## A15 Mo$_{3}$Pt (No. 223), Ni substitutional on Pt, 1 in every 8 substituted
SCAN+rVV10 results
DOS within ~0.4 eV of E$_{F}$: 0.986 states/eV per atom

## TaWSSe$_{3}$ (No. 187), neutral vacant Se site (site 3 of 3), supercell size: 36 atoms
r2SCAN+rVV10 results
DOS within ~0.4 eV of E$_{F}$: 0.409 states/eV per atom

## La5Ru2Sn (Fmmm)
HSE12s results
DOS within ~0.4 eV of E$_{F}$: 0.765 states/eV per atom

## TiIrGe (No. 62)
r2SCAN+rVV10 results
DOS within ~0.4 eV of E$_{F}$: 0.635 states/eV per atom

## TiMo$_{2}$Si$_{2}$C$_{5}$ (No. 160)
HSE06 results
DOS within ~0.4 eV of E$_{F}$: 0.297 states/eV per atom

## ZrTe (P-6m2), Na substituting for Zr, 2.78% Na
r2SCAN+D3(BJ) results
DOS within ~0.4 eV of E$_{F}$: 0.298 states/eV per atom

## YPdAl$_{5}$ (No. 123), neutral Pd on the Al site (12-fold site), supercell size: 28 atoms
LDA results
DOS within ~0.4 eV of E$_{F}$: 0.281 states/eV per atom

## Ir$_{3}$Ni$_{7}$ (No. 12), neutral interstitial H, supercell size: 30 atoms
mBEEF results
DOS within ~0.4 eV of E$_{F}$: 1.438 states/eV per atom

## Mo$_{4}$Ge$_{3}$Si$_{5}$ (No. 99), Nb substitutional on Mo (site 4 of 4), 1 in every 16 substituted
r2SCAN+D3(BJ)-ATM results
DOS within ~0.4 eV of E$_{F}$: 0.173 states/eV per atom

## RuNiCu$_{9}$Al (No. 156)
r2SCAN results
DOS within ~0.4 eV of E$_{F}$: 0.580 states/eV per atom

## Sc$_{3}$PTe (No. 11), Br substitutional on Te, 1 in every 6 substituted
vdW-DF results
DOS within ~0.4 eV of E$_{F}$: 0.839 states/eV per atom

## YCoBN (No. 129), neutral Co on the Y site, supercell size: 32 atoms
HSE06 results
DOS within ~0.4 eV of E$_{F}$: 0.162 states/eV per atom
spin polarisation of the electronic states near the Fermi level: 28.26 %
total spin moment per cell: 7.029 μB
largest local magnetic moment (spin contribution): 2.223 μB

## RuNiSi (No. 156)
HSE06 results
DOS within ~0.4 eV of E$_{F}$: 0.400 states/eV per atom

## Ca$_{6}$TaO$_{8}$ (No. 139)
PBEsol results
DOS within ~0.4 eV of E$_{F}$: 0.291 states/eV per atom

## Zr$_{2}$Pt$_{3}$NiSi$_{4}$ (No. 115), Pd substitutional on Ni, 1 in every 4 substituted
HSE06 results
DOS within ~0.4 eV of E$_{F}$: 0.248 states/eV per atom

## BaRhAl$_{6}$ (No. 123)
rVV10 results
DOS within ~0.4 eV of E$_{F}$: 0.384 states/eV per atom

## NiCu$_{4}$ (No. 139), neutral vacant Cu site (next to 8 Cu and 4 Ni), supercell size: 25 atoms
r2SCAN results
DOS within ~0.4 eV of E$_{F}$: 0.650 states/eV per atom

## TaMo$_{7}$ (No. 123), neutral vacant Mo site (site 4 of 4), supercell size: 32 atoms
HSE06 results
DOS within ~0.4 eV of E$_{F}$: 0.450 states/eV per atom

## La4NiGa3 (Pmm2), neutral La vacancy (17-fold site), 32-atom cell
vdW-DF2 results
DOS within ~0.4 eV of E$_{F}$: 1.038 states/eV per atom

## Ta$_{4}$CuGa (No. 124), neutral Ta on the Cu site, supercell size: 24 atoms
PBEsol results
DOS within ~0.4 eV of E$_{F}$: 0.675 states/eV per atom

## Hf3Co2Cu (P4/mmm)
r2SCAN results
DOS within ~0.4 eV of E$_{F}$: 0.861 states/eV per atom

## SrRu$_{2}$IrGa$_{4}$ (No. 166), neutral vacant Sr site, supercell size: 32 atoms
HSE06 results
DOS within ~0.4 eV of E$_{F}$: 0.439 states/eV per atom

## RuWPt$_{4}$Al$_{8}$ (No. 12)
r2SCAN results
DOS within ~0.4 eV of E$_{F}$: 0.448 states/eV per atom
RuPt$_{2}$Al$_{4}$–WPt$_{2}$Al$_{4}$ mixing energy (R$\bar{3}$m endmembers as reference): 6.357 meV atom⁻¹

## h-TiAl$_{2}$, Sb substitutional on Ti, 1 in every 12 substituted
r2SCAN+SOC results
DOS within ~0.4 eV of E$_{F}$: 0.465 states/eV per atom

## Ba$_{4}$Se$_{2}$IBr (No. 10)
PBEsol results
DOS within ~0.4 eV of E$_{F}$: 0.436 states/eV per atom

## TaNb$_{2}$Rh$_{3}$ (No. 123)
LDA results
DOS within ~0.4 eV of E$_{F}$: 0.813 states/eV per atom

## VWCr$_{2}$ (No. 123), Mo substitutional on W, 1 in every 8 substituted
HSE06 results
DOS within ~0.4 eV of E$_{F}$: 0.487 states/eV per atom

## MoIr3 (P63/mmc), Zn substituting for Ir, 1 in 18
LDA results
DOS within ~0.4 eV of E$_{F}$: 0.664 states/eV per atom

## Fe$_{3}$Ni (No. 139), Co substitutional on Ni, 1 in every 9 substituted
PBEsol results
remark: doubtful: two programs disagree under PBEsol
DOS within ~0.4 eV of E$_{F}$: 1.354 states/eV per atom
spin polarisation of the electronic states near the Fermi level: -7.94 %

## D022 tantalum trialuminide (No. 139)
r2SCAN-L results
DOS within ~0.4 eV of E$_{F}$: 0.179 states/eV per atom

## Hf4ZnN2S (P-6m2)
HSE06 results
DOS within ~0.4 eV of E$_{F}$: 0.244 states/eV per atom

## AuCuAgIn4 (P1)
PBEsol results
DOS within ~0.4 eV of E$_{F}$: 0.371 states/eV per atom
AuAg$_{2}$In$_{4}$–AuCu$_{2}$In$_{4}$ mixing energy (C2/m endmembers as reference): 13.18 meV atom⁻¹